{"formula": "MgHf2ZrN4", "sg": "I4/mmm, No. 139", "case": "spin-orbit: if heavy", "xc": "the bands' velocities (r2SCAN, with PBEsol's spin-orbit correction)", "Drude plasma energy at the r2SCAN level, with any correction for the spin-orbit interaction [eV]": 5.93}
{"formula": "FeB-type HfB", "sg": "Pnma", "case": "spin-orbit: if heavy", "xc": "the bands' velocities (r2SCAN, with PBEsol's spin-orbit correction)", "Drude plasma energy at the r2SCAN level, with any correction for the spin-orbit interaction [eV]": 4.81}
{"formula": "Zr2Sn", "sg": "P63/mmc", "case": "spin-orbit: if heavy", "xc": "the bands' velocities (r2SCAN, with PBEsol's spin-orbit correction)", "Drude plasma energy at the r2SCAN level, with any correction for the spin-orbit interaction [eV]": 1.65}
{"formula": "Hf4B2N3", "sg": "P-3m1, No. 164", "case": "spin-orbit: if heavy", "xc": "the bands' velocities (r2SCAN, with PBEsol's spin-orbit correction)", "Drude plasma energy at the r2SCAN level, with any correction for the spin-orbit interaction [eV]": 6.26}
{"formula": "Hf4ZrAl3C7", "sg": "P3m1, No. 156", "xc": "the bands' velocities (r2SCAN, with PBEsol's spin-orbit correction)", "Drude plasma energy at the r2SCAN level, with any correction for the spin-orbit interaction [eV]": 2.87}
{"formula": "Zr2AsTe", "sg": "P6_3/mmc, No. 194", "case": "spin-orbit: if heavy", "xc": "the bands' velocities (r2SCAN, with PBEsol's spin-orbit correction)", "Drude plasma energy at the r2SCAN level, with any correction for the spin-orbit interaction [eV]": 3.83}
{"formula": "Sc4TaN5", "sg": "Immm, No. 71", "xc": "the bands' velocities (r2SCAN, with PBEsol's spin-orbit correction)", "Drude plasma energy at the r2SCAN level, with any correction for the spin-orbit interaction [eV]": 4.48}
{"formula": "Ti3W4C7", "sg": "R-3m, No. 166", "case": "spin-orbit: if heavy", "xc": "the bands' velocities (r2SCAN, with PBEsol's spin-orbit correction)", "Drude plasma energy at the r2SCAN level, with any correction for the spin-orbit interaction [eV]": 1.98}
{"formula": "Li3Pt4Ge", "sg": "Cmmm, No. 65", "case": "spin-orbit: if heavy", "xc": "the bands' velocities (r2SCAN, with PBEsol's spin-orbit correction)", "Drude plasma energy at the r2SCAN level, with any correction for the spin-orbit interaction [eV]": 5.02}
{"formula": "TaWCN", "sg": "Pmm2", "case": "spin-orbit: if heavy", "xc": "the bands' velocities (r2SCAN, with PBEsol's spin-orbit correction)", "Drude plasma energy at the r2SCAN level, with any correction for the spin-orbit interaction [eV]": 1.82}
{"formula": "Sc3HfN4", "sg": "Cmmm", "xc": "the bands' velocities (r2SCAN, with PBEsol's spin-orbit correction)", "Drude plasma energy at the r2SCAN level, with any correction for the spin-orbit interaction [eV]": 5.16}
{"formula": "Hf2BeB3", "sg": "Pmm2, No. 25", "xc": "the bands' velocities (r2SCAN, with PBEsol's spin-orbit correction)", "Drude plasma energy at the r2SCAN level, with any correction for the spin-orbit interaction [eV]": 5.35}